Simulation summary

We ran r2SCAN on TaNb3W2Mo6 [Immm] and found that its real part ε_1 of the complex permittivity for 633 nm light is -3.0 and its imaginary part of the dielectric function at 633 nm is 28. We ran r2SCAN on In₃Ni₂Sc₃ [#189] and found that its real part ε_1 of the complex permittivity for 633 nm light is -0.87 and its imaginary part of the dielectric function at 633 nm is 16. We ran r2SCAN+rVV10 on La₄GeS₃ [#166] and found that its real part ε_1 of the complex permittivity for 633 nm light is 2.9 and its imaginary part of the dielectric function at 633 nm is 5.1. When AuPdSe₄ [#12] is calculated with r2SCAN, the real part ε_1 of the complex permittivity for 633 nm light is -14 and the imaginary part of the dielectric function at 633 nm is 20. When HfSrAs₂ [#166] is calculated with r2SCAN, the real part ε_1 of the complex permittivity for 633 nm light is 4.5 and the imaginary part of the dielectric function at 633 nm is 15. We ran r2SCAN on Cu₄Sr₃Si₂ [#12] and found that its real part ε_1 of the complex permittivity for 633 nm light is -4.5 and its imaginary part of the dielectric function at 633 nm is 15. When SnBF₄ [#14] is calculated with r2SCAN, the real part ε_1 of the complex permittivity for 633 nm light is 4.8 and the imaginary part of the dielectric function at 633 nm is 9.3. When Sn₂SbSe₃ [#71] is calculated with r2SCAN+rVV10, the real part ε_1 of the complex permittivity for 633 nm light is 1.1 and the imaginary part of the dielectric function at 633 nm is 45. When YCu6O8Cl [Fm-3m] is calculated with r2SCAN, the real part ε_1 of the complex permittivity for 633 nm light is 3.6 and the imaginary part of the dielectric function at 633 nm is 6.0. We ran r2SCAN on Rh2CrSi [I4/mmm] and found that its real part ε_1 of the complex permittivity for 633 nm light is 17 and its imaginary part of the dielectric function at 633 nm is 38. We ran r2SCAN on NdNiC2 [Amm2] and found that its real part ε_1 of the complex permittivity for 633 nm light is 4.5 and its imaginary part of the dielectric function at 633 nm is 13. When V₂B [#70] is calculated with r2SCAN, the real part ε_1 of the complex permittivity for 633 nm light is 4.5 and the imaginary part of the dielectric function at 633 nm is 31. We ran r2SCAN on GaZn₂Au₈ [#12] and found that its real part ε_1 of the complex permittivity for 633 nm light is -16 and its imaginary part of the dielectric function at 633 nm is 14. We ran r2SCAN on SnInAu₂ [#6] and found that its real part ε_1 of the complex permittivity for 633 nm light is -27 and its imaginary part of the dielectric function at 633 nm is 19. When HfCu5Zn7 [Imm2] is calculated with r2SCAN, the real part ε_1 of the complex permittivity for 633 nm light is -15 and the imaginary part of the dielectric function at 633 nm is 15. We ran r2SCAN on Ag₄Mg₃La₂ [#64] and found that its real part ε_1 of the complex permittivity for 633 nm light is -14 and its imaginary part of the dielectric function at 633 nm is 15. When AgPdO(AsO4) [C2/c] is calculated with r2SCAN, the real part ε_1 of the complex permittivity for 633 nm light is 0.89 and the imaginary part of the dielectric function at 633 nm is 6.7. When Pd₁₅Y₄Ca [#123] is calculated with r2SCAN, the real part ε_1 of the complex permittivity for 633 nm light is 12 and the imaginary part of the dielectric function at 633 nm is 12. We ran r2SCAN on AlIn₂Hf₆ [#189] and found that its real part ε_1 of the complex permittivity for 633 nm light is -1.2 and its imaginary part of the dielectric function at 633 nm is 18. We ran r2SCAN on TaO2 [I41/amd] and found that its real part ε_1 of the complex permittivity for 633 nm light is 0.76 and its imaginary part of the dielectric function at 633 nm is 1.6. We ran r2SCAN+rVV10 on ScCu₂Sb₂O₄Se₂ [#139] and found that its real part ε_1 of the complex permittivity for 633 nm light is 11 and its imaginary part of the dielectric function at 633 nm is 3.5. We ran r2SCAN on Zn₃Ru₂Y₃ [#63] and found that its real part ε_1 of the complex permittivity for 633 nm light is -1.5 and its imaginary part of the dielectric function at 633 nm is 23. We ran r2SCAN on Pd₂SrBa₂ [#127] and found that its real part ε_1 of the complex permittivity for 633 nm light is 2.8 and its imaginary part of the dielectric function at 633 nm is 14. We ran r2SCAN on In₃Ag₂PtY₃ [#189] and found that its real part ε_1 of the complex permittivity for 633 nm light is -1.6 and its imaginary part of the dielectric function at 633 nm is 19. We ran r2SCAN on Sr2Ir3PdGe4 [P-4m2] and found that its real part ε_1 of the complex permittivity for 633 nm light is -8.7 and its imaginary part of the dielectric function at 633 nm is 11. We ran r2SCAN on Ta6PdAu [Pm-3] and found that its real part ε_1 of the complex permittivity for 633 nm light is -2.3 and its imaginary part of the dielectric function at 633 nm is 31. We ran r2SCAN+rVV10 on CoTeS [P3m1] and found that its real part ε_1 of the complex permittivity for 633 nm light is 5.7 and its imaginary part of the dielectric function at 633 nm is 19. We ran r2SCAN on SnAg₉Ca₂ [#166] and found that its real part ε_1 of the complex permittivity for 633 nm light is -14 and its imaginary part of the dielectric function at 633 nm is 15. We ran r2SCAN on SnRh₃CaSi [#187] and found that its real part ε_1 of the complex permittivity for 633 nm light is -6.2 and its imaginary part of the dielectric function at 633 nm is 18. We ran r2SCAN on Sc₃P₂Se [#194] and found that its real part ε_1 of the complex permittivity for 633 nm light is 6.0 and its imaginary part of the dielectric function at 633 nm is 7.2. We ran r2SCAN on Ru₆WSc₅ [#65] and found that its real part ε_1 of the complex permittivity for 633 nm light is 7.9 and its imaginary part of the dielectric function at 633 nm is 24. We ran r2SCAN on Rh₅VTi₆ [#65] and found that its real part ε_1 of the complex permittivity for 633 nm light is -8.1 and its imaginary part of the dielectric function at 633 nm is 27.